Calculated properties

UCoAl (space group P-62m); GGA-PBEsol; a-axis lattice constant 6.441 angstrom; c-axis lattice parameter 3.984 angstrom; ρ<sub>calc</sub> 11.28 g cm⁻³; mean nearest-neighbour (NN) spacing 2.587 angstrom; shortest nearest-neighbor distance 2.506 angstrom; vs experimental value: a = 6.677 Å (Fe2P type)
ZrSe2 (space group Pca21); r²SCAN; a-axis lattice constant 6.732 angstrom; cell length b 6.424 angstrom; c-axis lattice parameter 6.483 angstrom; ρ<sub>calc</sub> 5.903 g cm⁻³; mean nearest-neighbour (NN) spacing 2.656 angstrom; mean separation ⟨d⟩ between zirconium and its 7 closest neighbors 2.765 angstrom; vs experimental value: ZrSe2 (P-3m1): density 5.47 g/cm³
YSc<sub>6</sub>InN<sub>8</sub> (space group #12); r²SCAN; a-axis lattice constant 10.23 angstrom; cell length b 4.589 angstrom; c-axis lattice parameter 9.116 angstrom
LiAgGa<sub>2</sub>Se<sub>4</sub> (space group #82); r²SCAN; a-axis lattice constant 5.950 angstrom; c-axis lattice parameter 10.90 angstrom
4Hb-tantalum disulfide; r2SCAN+rVV10; a-axis lattice constant 3.344 angstrom; c-axis lattice parameter 23.92 angstrom; vs experimental value: a = 3.332, c = 23.62 Å (4Hb)
MgIr2Sn2 (space group Pmmn); r²SCAN; a-axis lattice constant 4.320 angstrom; cell length b 4.452 angstrom; c-axis lattice parameter 9.773 angstrom
Ca<sub>2</sub>CdAsSb (space group #36), substitutional Al on the Cd site (Al<sub>Cd</sub>), substitution level 1/6; r²SCAN; a-axis lattice constant 4.476 angstrom; cell length b 16.40 angstrom; c-axis lattice parameter 7.568 angstrom; doped-site bond distance d<sub>avg</sub>, averaged over the 4 nearest neighbours 2.649 angstrom; volumetric strain based on volume per atom -0.717 %
In<sub>7</sub>AlPAs<sub>7</sub> (space group #25); GGA-PBEsol; a-axis lattice constant 4.249 angstrom; cell length b 4.253 angstrom; c-axis lattice parameter 24.02 angstrom
YPd<sub>6</sub>Cu<sub>6</sub> (space group #12); r²SCAN; a-axis lattice constant 9.868 angstrom; cell length b 8.743 angstrom; c-axis lattice parameter 4.952 angstrom
CdSn<sub>3</sub>Se<sub>4</sub> (space group #166); r²SCAN; a-axis lattice constant 4.212 angstrom; c-axis lattice parameter 40.96 angstrom
Ni<sub>3</sub>Au<sub>2</sub>CuSn<sub>6</sub> (space group #162); r²SCAN; a-axis lattice constant 7.088 angstrom; c-axis lattice parameter 5.238 angstrom; ρ<sub>calc</sub> 9.807 g cm⁻³; mean nearest-neighbour (NN) spacing 2.596 angstrom; shortest nearest-neighbor distance 2.581 angstrom
V2MoRu (space group P4/mmm); r²SCAN; a-axis lattice constant 4.274 angstrom; c-axis lattice parameter 3.014 angstrom
LaY2ScP4 (space group P2/m), Sn substituting for P (next to 1 La, 2 Sc and 3 Y), 1 in 16; r²SCAN; a-axis lattice constant 7.012 angstrom; cell length b 4.057 angstrom; c-axis lattice parameter 7.035 angstrom; doped-site bond distance d<sub>avg</sub>, averaged over the 6 nearest neighbours 3.004 angstrom; volumetric strain based on volume per atom 1.587 %
CrAu<sub>8</sub> (space group #139); r²SCAN; a-axis lattice constant 8.725 angstrom; c-axis lattice parameter 4.098 angstrom
NaCl-type gallium telluride, substitutional Bi on the Ga site (Bi<sub>Ga</sub>), substitution level 1/27; r²SCAN; a-axis lattice constant 5.898 angstrom; doped-site bond distance d<sub>avg</sub>, averaged over the 6 nearest neighbours 3.072 angstrom; volumetric strain based on volume per atom 1.547 %
barium disilicide (space group #191), substitutional Fe on the Si site (Fe<sub>Si</sub>), substitution level 1/24; r²SCAN; a-axis lattice constant 4.112 angstrom; c-axis lattice parameter 5.157 angstrom; doped-site bond distance d<sub>avg</sub>, averaged over the 3 nearest neighbours 2.301 angstrom; volumetric strain based on volume per atom -0.049 %